Simulation summary

Formula  Space group  Case  Method  Remark  Result
gaseous Cr(CO)4(NMe3)  -  name: tetracarbonyl(trimethylamine)chromium  PBE0-D3(BJ)//ωB97X-D3(BJ)  not checked against measurements; the double hybrid and the other functionals disagree; a ground state's spin is unsure  adiabatic ionization energy 6.74 eV
amorphous Ga-Zn oxide (Ga:Zn = 2:1)  -  O atom (neighbours Ga at 1.84 Å (which has 4 O), Ga at 1.86 Å (4 O), Zn at 1.96 Å (4 O)), defect-free, quenched sample 5  r2SCAN ΔSCF  not checked against measurements; a learned potential made the glass  core-level O 1s binding-energy shift (relative to its element's mean in the defect-free film) 0.17 eV
vacant N site with H introduced at the defect near the boundary between Si2N2O and (001)-oriented Si  -  0.2 Å on the silicon side of interface no. 1  DFT-HSE06  one site in one model; the defect moves or rebonds away from this site; not checked against measurements  binding energy (positive if bound) relative to a free H atom (charge +1 before and after) 1.91 eV
additional cobalt atom in the amorphous Al3O3N matrix  -  average of the lowest-energy sites of the cells  HSE06 on r2SCAN geometries  not checked against measurements; a learned potential made the glass  transition level above valence band (+3/+2) 0.72 eV; transition level above valence band (+2/+1) 2.07 eV; transition level above valence band (+1/0) 3.89 eV; transition level above valence band (0/-1) 4.18 eV
dried amorphous SiO2, with strained, exposed Si and 1.4 free OH per nm²  -  reaction O-H* + SiH3(NiPr2) → O-SiH3* + HNiPr2 (first ligand exchange), computational cell spanning 1.45 nm^2  rev-vdW-DF2//r2SCAN+rVV10  r2SCAN+rVV10 missed its lab check on barriers; one patch of a glass that a learned potential made  transition-state energy (relative to the separated reactants) -0.67 eV; reverse barrier (from the adsorbed products) 0.74 eV; overall barrier (largest rise from any state to a later one, desorption included) 0.64 eV
Ge  Fd-3m  Pt substituting for Ge at the 90° Shockley partial, Burgers vector 1/6⟨112⟩, line along ⟨110⟩, glide plane (111), core structure: glide set, with the double-period reconstruction, one defect per 16.1 Å of line  DFT-r2SCAN  not checked against measurements  transition level above the bulk valence band (0/-1, at the core) 0.14 eV; transition level above the bulk valence band (-1/-2, at the core) 0.19 eV; transition level above the bulk valence band (+1/0, in the bulk) 0.05 eV; transition level above the bulk valence band (0/-1, in the bulk) 0.33 eV
O diffusion along the coincidence interface of Ir(111) with Ta-terminated WC-type TaN(0001)  -  16:13 coincidence cell, rotation angle 13.9°, TaN strained by 2.7% and 2.7%  DFT-PBEsol  the same calculation in r2SCAN missed its lab check; an idealized interface  segregation energy from its most stable site in bulk Ir (negative if bound) -4.56 eV
a-In–Ga–Zn–O with cation ratio In:Ga:Zn = 3:1:1  -  O atom (bonded to 3 In and 1 Zn; 3.52 Å from the defect) at interstitial H (charge -1; as a hydroxyl; nearest metals Zn at 2.4 Å, In at 2.6 Å, Ga at 2.6 Å, In at 2.7 Å and In at 2.9 Å)  DFT-r2SCAN  not checked against measurements; a learned potential made the glass; metals trap two of the electrons, and in HSE06 such forms are almost never as stable as charge +1; includes a lasting rearrangement of the glass; without the cell's charged background, about 0.2 eV higher per unit of positive charge; with the core hole its sign may differ  initial-state O 1s binding-energy shift (relative to its element's mean in the defect-free film) -0.07 eV; initial-state O 1s binding-energy shift (relative to the same atom without the defect) 0.14 eV
Al(CH3)2Cl adsorbed on Al-terminated D023-ZrAl3(110)  -  -  rev-vdW-DF2  some starts fell apart, so it may be short-lived  zero-point energy change on adsorption 0.01 eV; net Bader charge on the adsorbate -1.05 e; work function change on adsorption (one adsorbate per 1.47 nm²) 0.06 eV; highest harmonic wavenumber of the adsorbate 3008 cm-1
Si2H6* → 2 SiH3* on Si-terminated NiSi2(111) with 1.7 PF3/nm² preadsorbed  -  periodic surface cell of 1.15 square nanometres  harmonic transition-state theory on r2SCAN+rVV10//rev-vdW-DF2  the same calculation in rev-vdW-DF2 missed its lab check on clean surfaces' barriers; an adsorbed state may be short-lived; only an estimate, as no saddle converged  log10 of the backward rate constant in s⁻¹ (300 °C, per site at unit coverages) -6.0
Sc/W co-doped tetragonal HfO2 (P42/nmc) with 12.5% Sc and 6.25% W on the cation sites  -  σ = 0, single SQS configuration, Hf26Sc4W2O64  HSE06 on r2SCAN+rVV10 geometries  the same calculation in r2SCAN+rVV10 missed its lab check; the tetragonal cell is distorted, and is tetragonal only on average  energy relative to the polar Pca21 phase 20.6 meV per formula unit
bixbyite In2O3  -  N_O center, net magnetization 1 μB (q = +2), 0 μB (q = +1)  HISS  one charge is never the lowest (negative U); such values missed their lab check  relaxation energy (charge +2, from the geometry of charge +1) 1.39 eV; Huang Rhys factor (charge +2, from the geometry of charge +1) 45; effective phonon energy (charge +2, along the +2/+1 configuration coordinate) 28 meV; relaxation energy (charge +1, from the geometry of charge +2) 1.54 eV; Huang Rhys factor (charge +1, from the geometry of charge +2) 41; effective phonon energy (charge +1, along the +2/+1 configuration coordinate) 35 meV
Si  Fd-3m  Mo substituting for Si at the 90° Shockley partial, Burgers vector 1/6⟨112⟩, line along ⟨110⟩, glide plane (111), core structure: glide set, with the single-period reconstruction, one defect per 15.4 Å of line  HSE06 on r2SCAN geometries  the same calculation in r2SCAN missed its lab check  binding energy to the dislocation (positive if they attract, Fermi level 0.1 eV above the valence band) 1.05 eV; binding energy to the dislocation (positive if they attract, Fermi level 0.98 eV above the valence band) 1.49 eV
the product complex of the gas-phase ligand exchange Mo(CH3)F5 + Al(CH3)3 → Mo(CH3)2F4 + Al(CH3)2F  -  singlet  ωB97M-V//ωB97X-D3(BJ)  not checked against measurements  enthalpy at 298 K relative to the separated reactants -237.8 kJ/mol
h-BN-like AlN with 8.33% Y substitution on the cation sublattice, layers constrained to be planar  -  in-plane lattice fixed to that of wurtzite (0001) at -3% biaxial strain, one Al44Y4N48 special quasirandom structure  DFT (LDA)  the same calculation in HSE06 missed its lab check  theoretical band gap (counting any defect levels) 2.34 eV
a-In–Ga–Zn–O with cation ratio In:Ga:Zn = 10:1:1  -  O atom (neighbours Zn at 1.91 Å (which has 4 O), In at 2.11 Å (6 O), In at 2.14 Å (6 O)), defect-free, melt-quenched sample 6, broadened by 1 eV, energy scale aligned to the experimental peak of ZnO  LAK with a full core hole on r2SCAN geometries  not checked against measurements; a learned potential made the glass  peak cross-section of the O K-edge absorption (1st of 3 peaks) 0.88 Mb; peak cross-section of the O K-edge absorption (2nd of 3 peaks) 0.90 Mb; peak cross-section of the O K-edge absorption (3rd of 3 peaks) 0.35 Mb
hydroxylated m-HfO2(-111) (2.3 terminal OH nm⁻², 2.3 bridging OH nm⁻²)  -  reaction O-H* + O-AlMe(OiPr)* → (O)2Al(OiPr)* + CH4 (later ligand exchange; following O-H* + AlMe2(OiPr) → O-AlMe(OiPr)* + CH4; the grafted Al is bonded to one O and one OH of the surface), 1.31 nm² simulation cell  rev-vdW-DF2//r2SCAN+rVV10  r2SCAN+rVV10 missed its lab check on barriers  activation barrier 1.66 eV; reverse barrier (from the adsorbed products) 0.99 eV
Y-Mg-Cu compound YMg2Cu9  P6_3/mmc  after r2SCAN structural relaxation  HSE06 + Boltzmann transport with a constant mean free path  the same calculation in r2SCAN missed its lab check; so anisotropic that a polycrystal's value can lie far from the mean  apparent carrier density from the size of the mean Hall coefficient at 295 K 6.93 ×10²² cm⁻³; Hall mobility at 295 K per nm of mean free path 0.664 cm²/(V s)
tetragonal SrTiO3  I4/mcm  Ru_Ti center, charge -1, spin 1/2, about C4h symmetry, nucleus: O with 1 Ti at 1.84 Å, 1 Ru at 2.03 Å and 4 Sr at 2.75 to 2.78 Å, 2.03 Å from the atom with the most spin, mean of 2 alike  r2SCAN on HSE06 geometries  some of the distortion may be the host's own; in a test radical the isotropic part was over 25% off the all-electron value  isotropic ¹⁷O hyperfine coupling a -0.23 MHz; axial ¹⁷O hyperfine coupling b (A∥ = a + 2b) 1.09 MHz
gaseous ScCl2(OSiMe3)  -  name: dichloro(trimethylsiloxo)scandium  ωB97M-V//ωB97X-D3(BJ)  -  change in the cation's energy on relaxing from the neutral's geometry -0.99 eV; change in the anion's energy on relaxing from the neutral's geometry -0.34 eV
Mo(N(CH3)2)4/Mo(321) with 16.2 nm⁻² of preadsorbed B  -  periodic surface cell of 1.67 square nanometres  rev-vdW-DF2  includes a transfer of charge that depends on the cell, and is probably overstated  net Bader charge on the adsorbate 0.46 e; work function change on adsorption -1.70 eV; highest harmonic wavenumber of the adsorbate 3044 cm-1
(100)-oriented Si0.5Ge0.5 with a bare surface (tilted dimers, p(2×2) superstructure)  -  N atom (bonded to 2 C and Si, and to Si of the surface) of intact adsorbed SiMe3(NMe2), θ = 0.82 nm⁻²  r2SCAN on r2SCAN+rVV10 geometries  one random arrangement of the alloy  Bader charge of N (ground state) -1.59 e; Bader charge of N (with the core hole, counting its charge) -1.38 e; adsorbate's gain of Bader electrons with the core hole (which overstates the charge transfer) 0.21
amorphous Zn2SiO4  -  reaction Si-O + NH3 → Si-NH2 + H-O of one molecule with one Si-O bond, at one 1.6 Å bond picked for a low transition state, with the attacked Si bonded to 4 O, and the leaving O to 1 Si and 1 Zn at an angle of 109° to the bond  PBE0-D3(BJ) on r2SCAN+rVV10 geometries  a learned potential made the glass  theoretical gap of the cell at Γ (before the molecule comes) 4.84 eV; theoretical gap of the cell at Γ (with the molecule beside it, before it reacts) 4.86 eV; theoretical gap of the cell at Γ (in the product) 4.95 eV
freestanding (101)-oriented ZrO2 thin film 8 cation layers thick, cut from the ferroelectric orthorhombic Pca2_1 phase  -  polar axis ∥ c, double-sided H2O adsorption at 3 per 37 Å² per face  r2SCAN on r2SCAN+rVV10 geometries  not checked against measurements; includes the effect of the field from its faces' net charge; it may have no barrier to the lower form; only metastable  excess energy per surface area (mean of both faces, relative to the crystal and free H2O at 0 K) -0.003 J/m²; energy relative to the bulk monoclinic (P21/c) phase and free H2O at 0 K 49.0 meV per cation
second transition state in the aqueous cleavage of the Ge-Ge bond of GeH(GeH3)(OH)-GeH3 (a cluster model of germanium) by water (helped by H3PO4)  -  3 further explicit waters, etchant at 1 mol/L, direct path with no adduct; at this point: H transfer  ωB97M-V/SMD//B3LYP-D4  -  intrinsic atomic orbital charge on the central Ge 1.03 e; intrinsic atomic orbital charge on the leaving Ge -0.23 e
gaseous SeCl(NHtBu)  -  name: (tert-butylamido)chloroselenium  CCSD(T)//ωB97X-D3(BJ)  not checked against measurements  vertical ionization energy 8.69 eV; adiabatic electron affinity (the anion is in loosely held pieces) 1.86 eV; anion vertical detachment energy (the anion is in loosely held pieces) 3.91 eV
Ru  P6_3/mmc  pair of substitutional manganese atoms on the Ru sublattice, separated by 4.69 Å in a supercell with 96 lattice sites, nominal site-to-site distance 4.69 Å, 2 host atoms adjacent to both, local moments oppositely aligned  DFT-r2SCAN  -  change in the relaxation volume on pairing 0.0 Å³; largest displacement of a host atom 0.01 Å; Bader charge of Mn 0.69 e; shortest Mn-Ru distance 2.65 Å; displacement of Mn off the lattice site 0.00 Å
product complex for the gas-phase ligand-exchange reaction MoO2Br2 + Ga(CH3)3 → MoO2(CH3)Br + Ga(CH3)2Br  -  calculated as a singlet  ωB97X-D3(BJ)  -  Ga-Br distance (bond that the reaction forms) 2.47 Å; Ga-Br Mayer bond order (bond that the reaction forms) 0.51
magnesium atom replacing rhodium at the Σ3 [1-10](111) symmetric tilt grain boundary in RhAl of CsCl type  -  0.61 nm² per solute atom  DFT-r2SCAN  not checked against measurements; the solute relaxes over 1 Å off that site  segregation energy from a substitutional site in bulk RhAl (negative if bound) (most stable site) -1.44 eV
one Hf atom on defect-free freestanding single-layer GaS  -  at its most stable site  r2SCAN+rVV10  a lower state that displaces an atom of the sheet isn't counted  distance from the sheet's mid-plane 0.50 Å; Bader charge of Hf 1.42 e; shortest Hf-S distance 2.77 Å
rock salt Al0.75Sc0.25N with As on 2.08% of the anion sites  -  σ = 0, single SQS configuration, Al36Sc12N47As  r2SCAN+rVV10  not checked against measurements  lattice constant a 4.202 Å
bare hex-La2O3(0001)  -  ordered monolayer of the carboxylic acid C9H18O2 (R-COOH → RCOO* + H*, R = octyl, H* on a surface anion), 3.74 × 10¹⁴ molecules/cm², 2 per cell  r2SCAN+rVV10 on rev-vdW-DF2 geometries  this kind of calculation missed its lab check; such changes were mostly too negative; includes a rearrangement of the surface  change in work function on coating (the step in the vacuum level, with no band bending) -0.92 eV